The (1 1 0) surface of Pt5Cu (space group No. 12) (10.7-Å-thick slab) was studied in optB88-vdW (remark: doubtful: it includes the strain energy of another functional's geometry), where its surface energy equals 2.03 J/m².